Within r²SCAN+rVV10+SOC, FeNi2Te4 (space group C2/m) (at 10 GPa) is found to have a density of electronic states g(E) within roughly 0.2 eV on either side of the Fermi level of 0.681 states/eV per atom. Ge2 La1 O8 Ta1 (space group I$\bar{4}$m2, tetragonal) was studied in r2SCAN (remark: doubtful), where its hole eff. mass (directional harmonic avg.) equals 0.854 m_0. Ir2 Mo3 Ni2 W1 (space group Fmm2, orthorhombic) was studied in PBEsol, where its cell volume per atom equals 13.8 A^3/atom. Within PBEsol, Au3 In3 Pd2 (space group P$\bar{6}$2m, hexagonal) is found to have a density of electronic states g(E) within roughly 0.2 eV on either side of the Fermi level of 0.228 states/eV per atom, a modulus of rigidity (Hill average) of 43.54 GPa, a Young's modulus (Voigt–Reuss–Hill average) of 117.3 GPa, a C11 of 206.4 GPa, a C12 of 117.3 GPa and a C13 of 100.7 GPa. Ti2NiAl9 (space group P-1) was studied in BEEF-vdW, where its formation enthalpy equals -0.25 eV/atom. Within PBEsol+SOC, Cu1 Mg1 O2 (space group Cmme, orthorhombic) is found to have a density of electronic states g(E) within roughly 0.4 eV on either side of the Fermi level of 0.274 states/eV per atom. LaSc3GaN5 (space group R3m) was studied in PBEsol, where its modulus of rigidity (Hill average) equals 78.78 GPa, its Young's modulus (Voigt–Reuss–Hill average) equals 206.9 GPa, its C11 equals 303.0 GPa, its C12 equals 128.6 GPa, its C13 equals 104.0 GPa and its C33 equals 383.9 GPa. Within r2SCAN, Ge2 Pb1 Si5 (space group I$\bar{4}$2m, tetragonal) is found to have a wavenumber of the lowest-lying optical phonon at the Brillouin zone centre (negative if imaginary) of 79.91 cm-1. Al2ZnGeO6 (space group R3) (on the lattice of Sc2ZnGeO6) was studied in HISS+SOC, where its calculated E$_g$^dir equals 5.662 eV. Within r²SCAN+rVV10, PbCr2I6 (space group C2/m) is found to have a magnetic moment per atom of 0.89 μB/atom. Within LAK, Bi1 O1 P1 Sr4 (space group I4mm, tetragonal) is found to have an effective mass of electrons of 0.27 m_0. Cd1 In1 Li1 Se3 (space group Cm, monoclinic) ((001)-plane biaxial strain: +1.2%) was studied in PBEsol, where its energy difference ΔE with respect to the unstrained lattice equals 1.199 meV per atom and its average of the two in-plane principal stresses (tension taken as positive) equals 0.600 GPa. Cd1 Sb2 (space group P4$_3$2$_1$2, tetragonal) was studied in HSE06 (remark: without LO-TO splitting), where its highest Γ-point phonon frequency equals 188 cm-1. Within PBEsol, Ag1 Cu1 (space group P$\bar{6}$m2, hexagonal) is found to have an intrinsic resistivity at 300 K of 3.3 μΩ cm. chalcopyrite CdSiAs$_2$ (space group I$\bar{4}$2d, tetragonal) ((100)-plane biaxial strain: +2%) was studied in r²SCAN+rVV10, where its calculated E$_g$ equals 0.94 eV. Measurements on unstrained CdSiAs2 (chalcopyrite, I-42d) find a band gap of 1.51 eV. Within r2SCAN, Ge3 S8 Sn1 (space group P1, triclinic) is found to have an average distance from Ge to its 4 nearest neighbors of 2.228 Å.